DFT results

PET-OMat-S (machine-learned potential) predicts that Rb₂K₂PCl (#166) has a compression modulus of 9 GPa.

PET-MAD-S 1.6 (machine-learned potential) predicts that α-aluminium has a compression modulus of 83 GPa. Measurements on it find a bulk modulus of 70 GPa.

DFT (PBE) predicts that Sr₂PH (#123) (in the Sr₂AsH lattice) (remark: doubtful: differences from other cells or methods may come from unequal k-meshes, smearings or other settings) has a compression modulus of 30 GPa.

MACE-MPA-0 (machine-learned potential) gives PbSiGe₂ (#25) a compression modulus of 49 GPa.